With PBEsol on HSE06 geometries, we obtain for As on N's site next to Sc on Ga's site in wurtzite GaN [P63mc] (charge +2, spin 1, about Cs symmetry, nucleus: Ga with 4 N at 1.92 to 1.97 Å, 5.01 Å from the atom with the most spin, mean of 2 alike) (remark: rough, as it's sensitive to the k-mesh; the isotropic part lacks core polarization) an isotropic hf interaction constant a of ⁶⁹Ga of -4.77 MHz and an axial hyperfine coupling constant b of ⁶⁹Ga (with A∥ = a + 2b) of 2.46 MHz.

With DD-PBE0 on HSE06 geometries, we obtain for an O–Ga defect pair (O(As)–Ga(As)) in zinc-blende GaAs [F-43m] (charge 0, spin 1/2, about C1 symmetry, nucleus: Ga with 1 Ga at 2.37 Å and 3 As at 2.46 to 2.48 Å, 2.37 Å from the atom with the most spin) (remark: rough, as it's sensitive to the k-mesh; the isotropic part lacks core polarization) an isotropic hf interaction constant a of ⁶⁹Ga of -51.8 MHz and an axial hyperfine coupling constant b of ⁶⁹Ga (with A∥ = a + 2b) of -0.75 MHz.

With PBEsol on HSE06 geometries, we obtain for a Ti–C defect pair (Ti(Ga)–C(O)) in monoclinic Ga2O3 (charge 0, spin 1/2, on the Ga site with 6 O at a mean 2.00 Å and the O site with 3 Ga at a mean 1.87 Å, about Cs symmetry, nucleus: Ga with 3 O at 1.86 to 1.89 Å and 1 C at 1.89 Å, 1.89 Å from the atom with the most spin, mean of 2 alike) (remark: this charge is never the stable one; the isotropic part lacks core polarization) an isotropic hf interaction constant a of ⁶⁹Ga of -110 MHz and an axial hyperfine coupling constant b of ⁶⁹Ga (with A∥ = a + 2b) of 3.69 MHz.